According to DFT (r2SCAN), Ge-doped InAs (F-43m, 2.8×10²⁰ cm⁻³, 1.56% of As sites substituted) (periodic array of neutral dopants, at the undoped r2SCAN+rVV10 lattice, no spin-orbit coupling) (remark: the same calculation in HSE06 missed its lab check) has a rise of the absorption edge of 0.207 eV, an optical effective mass of the holes of 0.492 m_e and a unscreened plasma energy of 0.882 eV.

At the TASK on r2SCAN geometries level, Be-doped InAs (F-43m, 6.6×10²⁰ cm⁻³, 3.7% of In sites substituted) (periodic array of neutral dopants, at the undoped r2SCAN+rVV10 lattice, no spin-orbit coupling) (remark: the same calculation in HSE06 missed its lab check) shows a rise of the absorption edge (undoped host with as many holes in rigid bands) of 0.403 eV, an optical effective mass (undoped host with as many holes in rigid bands) of 0.464 m_e and a unscreened plasma energy (undoped host with as many holes in rigid bands) of 1.40 eV.

According to TASK on r2SCAN geometries, Ge:As (Fd-3m, 3.12 at.% substitutional, N_As = 1.4×10²¹ cm⁻³) (periodic array of neutral dopants, at the undoped r2SCAN lattice, no spin-orbit coupling, conduction band edge taken at L) (remark: the same calculation in HSE06 missed its lab check) has a rise of the absorption edge (undoped host with as many electrons in rigid bands) of 0.694 eV, an optical effective mass (undoped host with as many electrons in rigid bands) of 0.194 m_e and a unscreened plasma energy (undoped host with as many electrons in rigid bands) of 3.11 eV.

At the TASK on r2SCAN geometries level, GaN (P63mc) with Si on 6.25% of the Ga sites (2.7×10²¹ cm⁻³) (periodic array of neutral dopants, at the undoped r2SCAN lattice, no spin-orbit coupling) (remark: the same calculation in HSE06 missed its lab check) shows a rise of the absorption edge (undoped host with as many electrons in rigid bands) of 2.227 eV, an optical effective mass (undoped host with as many electrons in rigid bands) of 0.603 m_e and a unscreened plasma energy (undoped host with as many electrons in rigid bands) of 2.51 eV.

At the LAK on r2SCAN geometries level, Ge-doped GaAs (F-43m, 8.1×10²⁰ cm⁻³, 3.7% of As sites substituted) (periodic array of neutral dopants, at the undoped r2SCAN lattice, no spin-orbit coupling) (remark: the same calculation in HSE06 missed its lab check) shows a rise of the absorption edge of 0.346 eV, an optical effective mass of the holes of 0.430 m_e and a unscreened plasma energy of 1.62 eV.

At the TASK on r2SCAN geometries level, InGaZnO4 (R3m) with Ti on 11.1% of the In sites (1.4×10²¹ cm⁻³) (crystal with Ga and Zn in separate layers, periodic array of neutral dopants, at the undoped r2SCAN lattice, no spin-orbit coupling) (remark: the same calculation in HSE06 missed its lab check; dopant states pin the Fermi level, so the carrier count is an estimate) shows a rise of the absorption edge (undoped host with as many electrons in rigid bands) of 0.571 eV, an optical effective mass (undoped host with as many electrons in rigid bands) of 0.347 m_e and a unscreened plasma energy (undoped host with as many electrons in rigid bands) of 1.14 eV.

According to LAK on r2SCAN geometries, Se-doped GaAs (F-43m, 6.9×10²⁰ cm⁻³, 3.12% of As sites substituted) (periodic array of neutral dopants, at the undoped r2SCAN lattice, no spin-orbit coupling) (remark: the same calculation in HSE06 missed its lab check) has a rise of the absorption edge (undoped host with as many electrons in rigid bands) of 0.644 eV, an optical effective mass (undoped host with as many electrons in rigid bands) of 0.212 m_e and a unscreened plasma energy (undoped host with as many electrons in rigid bands) of 2.11 eV.

At the HSE06 on r2SCAN geometries level, Ge (Fd-3m) with Bi on 1.56% of the Ge sites (6.8×10²⁰ cm⁻³) (periodic array of neutral dopants, at the undoped r2SCAN lattice, no spin-orbit coupling, conduction band edge taken at L) (remark: this method missed its lab check; the sampled k-points may miss some valleys) shows a rise of the absorption edge (undoped host with as many electrons in jellium) of 0.438 eV, an optical effective mass (undoped host with as many electrons in jellium) of 0.166 m_e and a unscreened plasma energy (undoped host with as many electrons in jellium) of 2.38 eV.

According to TASK on r2SCAN geometries, C2/m β-Ga2O3 with 4.17% Ce-for-Ga substitution (1.6×10²¹ dopants per cm³) (periodic array of neutral dopants, site beside 6 O, at the undoped r2SCAN lattice, site symmetry m, no spin-orbit coupling) (remark: the same calculation in HSE06 missed its lab check; dopant states pin the Fermi level, so the carrier count is an estimate) has a rise of the absorption edge (undoped host with as many electrons in rigid bands) of 0.338 eV, an optical effective mass (undoped host with as many electrons in rigid bands) of 0.341 m_e and a unscreened plasma energy (undoped host with as many electrons in rigid bands) of 0.801 eV.

According to DFT (r2SCAN), F-43m InAs with [S_As] = 1.1×10²¹ cm⁻³ (6.25% of As sites) (periodic array of neutral dopants, at the undoped r2SCAN+rVV10 lattice, no spin-orbit coupling) (remark: the same calculation in HSE06 missed its lab check; the sampled k-points may miss some valleys) has a rise of the absorption edge (undoped host with as many electrons in jellium) of 1.555 eV, an optical effective mass (undoped host with as many electrons in jellium) of 0.256 m_e and a unscreened plasma energy (undoped host with as many electrons in jellium) of 2.45 eV.

According to LAK on r2SCAN geometries, Te-doped InP (F-43m, 3.1×10²⁰ cm⁻³, 1.56% of P sites substituted) (periodic array of neutral dopants, at the undoped r2SCAN+rVV10 lattice, no spin-orbit coupling) (remark: the same calculation in HSE06 missed its lab check; the sampled k-points may miss some valleys) has a rise of the absorption edge (undoped host with as many electrons in jellium) of 0.806 eV, an optical effective mass (undoped host with as many electrons in jellium) of 0.280 m_e and a unscreened plasma energy (undoped host with as many electrons in jellium) of 1.23 eV.

According to DFT (r2SCAN), c-Ge (Fd-3m) at a substitutional In doping level of 6.8×10²⁰ cm⁻³ (atomic fraction 1.56%) (periodic array of neutral dopants, at the undoped r2SCAN lattice, no spin-orbit coupling, conduction band edge taken at L) (remark: the same calculation in HSE06 missed its lab check) has a rise of the absorption edge (undoped host with as many holes in rigid bands) of 0.637 eV, an optical effective mass (undoped host with as many holes in rigid bands) of 0.287 m_e and a unscreened plasma energy (undoped host with as many holes in rigid bands) of 1.81 eV.

At the DFT (r2SCAN) level, InAs (F-43m) with Te on 3.12% of the As sites (5.6×10²⁰ cm⁻³) (periodic array of neutral dopants, at the undoped r2SCAN+rVV10 lattice, no spin-orbit coupling) (remark: the same calculation in HSE06 missed its lab check; the sampled k-points may miss some valleys) shows a rise of the absorption edge (undoped host with as many electrons in jellium) of 1.417 eV, an optical effective mass (undoped host with as many electrons in jellium) of 0.237 m_e and a unscreened plasma energy (undoped host with as many electrons in jellium) of 1.80 eV.

At the HSE06 on r2SCAN geometries level, F-43m InAs with [Zn_In] = 1.1×10²¹ cm⁻³ (6.25% of In sites) (periodic array of neutral dopants, at the undoped r2SCAN+rVV10 lattice, no spin-orbit coupling) (remark: this method missed its lab check) shows a rise of the absorption edge (undoped host with as many holes in rigid bands) of 0.592 eV, an optical effective mass (undoped host with as many holes in rigid bands) of 0.477 m_e and a unscreened plasma energy (undoped host with as many holes in rigid bands) of 1.79 eV.

At the TASK on r2SCAN geometries level, Be-doped GaAs (F-43m, 3.4×10²⁰ cm⁻³, 1.56% of Ga sites substituted) (periodic array of neutral dopants, at the undoped r2SCAN lattice, no spin-orbit coupling) (remark: the same calculation in HSE06 missed its lab check) shows a rise of the absorption edge (undoped host with as many holes in rigid bands) of 0.284 eV, an optical effective mass (undoped host with as many holes in rigid bands) of 0.385 m_e and a unscreened plasma energy (undoped host with as many holes in rigid bands) of 1.11 eV.

At the DFT (r2SCAN) level, β-Ga2O3 (space group C2/m) doped with 6.3×10²⁰ cm⁻³ Hf substituting for 1.67% of the Ga (periodic array of neutral dopants, site beside 6 O, at the undoped r2SCAN lattice, no spin-orbit coupling) (remark: the same calculation in HSE06 missed its lab check) shows a rise of the absorption edge (undoped host with as many electrons in rigid bands) of 0.845 eV, an optical effective mass (undoped host with as many electrons in rigid bands) of 0.390 m_e and a unscreened plasma energy (undoped host with as many electrons in rigid bands) of 1.50 eV.

At the TASK on r2SCAN geometries level, C-doped GaAs (F-43m, 6.9×10²⁰ cm⁻³, 3.12% of As sites substituted) (periodic array of neutral dopants, at the undoped r2SCAN lattice, no spin-orbit coupling) (remark: the same calculation in HSE06 missed its lab check) shows a rise of the absorption edge (undoped host with as many holes in rigid bands) of 0.421 eV, an optical effective mass (undoped host with as many holes in rigid bands) of 0.400 m_e and a unscreened plasma energy (undoped host with as many holes in rigid bands) of 1.54 eV.

According to LAK on r2SCAN geometries, F-43m InAs with [Si_In] = 1.1×10²¹ cm⁻³ (6.25% of In sites) (periodic array of neutral dopants, at the undoped r2SCAN+rVV10 lattice, no spin-orbit coupling) (remark: the same calculation in HSE06 missed its lab check; the sampled k-points may miss some valleys) has a rise of the absorption edge (undoped host with as many electrons in jellium) of 1.411 eV, an optical effective mass (undoped host with as many electrons in jellium) of 0.270 m_e and a unscreened plasma energy (undoped host with as many electrons in jellium) of 2.38 eV.

According to TASK on r2SCAN geometries, Mg-doped GaAs (F-43m, 6.9×10²⁰ cm⁻³, 3.12% of Ga sites substituted) (periodic array of neutral dopants, at the undoped r2SCAN lattice, no spin-orbit coupling) (remark: the same calculation in HSE06 missed its lab check) has a rise of the absorption edge (undoped host with as many holes in rigid bands) of 0.421 eV, an optical effective mass (undoped host with as many holes in rigid bands) of 0.400 m_e and a unscreened plasma energy (undoped host with as many holes in rigid bands) of 1.54 eV.

At the TASK on r2SCAN geometries level, InGaZnO4 (R3m) doped with tantalum to 7.7×10²⁰ atoms/cm³ (6.25% of the gallium sites) (crystal with Ga and Zn in separate layers, periodic array of neutral dopants, at the undoped r2SCAN lattice, no spin-orbit coupling) (remark: the same calculation in HSE06 missed its lab check) shows a rise of the absorption edge (undoped host with as many electrons in rigid bands) of 1.362 eV, an optical effective mass (undoped host with as many electrons in rigid bands) of 0.507 m_e and a unscreened plasma energy (undoped host with as many electrons in rigid bands) of 2.04 eV.

At the TASK on r2SCAN geometries level, Ge (Fd-3m) with B on 0.781% of the Ge sites (3.4×10²⁰ cm⁻³) (periodic array of neutral dopants, at the undoped r2SCAN lattice, no spin-orbit coupling, conduction band edge taken at L) (remark: the same calculation in HSE06 missed its lab check) shows a rise of the absorption edge (undoped host with as many holes in jellium) of 0.454 eV, an optical effective mass (undoped host with as many holes in jellium) of 0.250 m_e and a unscreened plasma energy (undoped host with as many holes in jellium) of 1.37 eV.

According to DFT (r2SCAN), GaAs (F-43m) with Te on 1.56% of the As sites (3.4×10²⁰ cm⁻³) (periodic array of neutral dopants, at the undoped r2SCAN lattice, no spin-orbit coupling) (remark: the same calculation in HSE06 missed its lab check; the sampled k-points may miss some valleys) has a rise of the absorption edge (undoped host with as many electrons in jellium) of 0.663 eV, an optical effective mass (undoped host with as many electrons in jellium) of 0.176 m_e and a unscreened plasma energy (undoped host with as many electrons in jellium) of 1.64 eV.